A Zn atom (neighbours O at 1.99, 1.99 and 2.00 Å; H at 1.59 Å; nearest metal Zn at 2.69 Å; 1.59 Å from the defect) at an O vacancy holding two H (charge 0; as two H on metals; the missing O was bonded to 1 Ga and 3 Zn; nearest metals Zn at 1.7 Å, Zn at 1.9 Å, Zn at 2.5 Å, Ga at 3.1 Å and In at 3.4 Å) in am-InGaZnO₄ was studied in LAK on r2SCAN geometries (remark: such values missed their lab check; a learned potential made the glass), where its ⁶⁷Zn C_Q equals -20.0 MHz and its asymmetry parameter of the nuclear quadrupole interaction equals 0.29.